Calculated properties

When tetragonal sodium lithium silver iodide (NaLi2AgI4) (I-42m) is calculated with r2SCAN+D4, the volume per atom is 35.6 Å3/atom.
We ran PET-MAD-S 1.6 (machine-learned potential) on tetragonal silver mercury indium sulfide (AgHg2InS4) (I-42m) and found that its bulk modulus B is 54 GPa.
When InAl3P2Bi2 (Cmm2) is calculated with r2SCAN meta-GGA, the crystal density is 5.184 g/cm3, the ⟨dNN⟩ is 2.527 Å, the lattice parameter along the a axis is 8.418 Å, the lattice parameter b is 8.504 Å, the cell length c is 6.047 Å and the average of the 4 shortest interatomic distances from the Bi site is 2.725 Å.
When HfPdAgGa (F-43m) is calculated with vdW-DF2 (remark: without LO-TO splitting), the ω_max(Γ) is 123 1/cm.
We ran DFT (PBEsol) on rhombohedral cadmium gallium fluoride (CdGaF6) (R-3) and found that its volume per atom is 13.4 Å3/atom.
When SrCa2Te3 (Immm) is calculated with MS0, the volume per atom is 34.8 Å3/atom.
When Mn2Al2Ge (P-3m1) is calculated with r2SCAN meta-GGA, the average DOS within approximately ±0.2 eV of the Fermi level is 0.542 states/eV per atom, the spin polarisation near the Fermi level is -61.84 % and the highest spin magnetic moment among all atomic sites is 2.773 μ_B.
When orthorhombic cesium gold arsenide (Cs2AuAs) (Cmcm) (+1.5% biaxial strain in the (001) plane, other dimensions held) is calculated with r2SCAN meta-GGA, the ⟨dNN⟩ is 3.114 Å, the distance from gold to the closest atom in its first coordination shell is 2.506 Å and the maximum first-shell Au–neighbour separation r_max is 2.506 Å.
We ran r2SCAN meta-GGA on tetragonal titanium silver antimonide (TiAg2Sb) (P4/mmm) (on the lattice of TiCu2Sb) and found that its intrinsic resistivity at 300 K is 10.7 micro-ohm cm.
We ran rMS-RPBEl on trigonal Cl6MgSbTl (P312) (remark: doubtful) and found that its electron band mass is 1.13 m_e.
We ran r2SCAN meta-GGA on rhombohedral Ba-Ca-Cu-Al compound BaCaCuAl (R3m) (on the lattice of BaCaCuGa) and found that its intrinsic resistivity at 300 K is 71.7 micro-ohm cm.
When orthorhombic Ge2Pb2Sn (Imm2) is calculated with r2SCAN meta-GGA (remark: without LO-TO splitting), the ω_max(Γ) is 229 1/cm.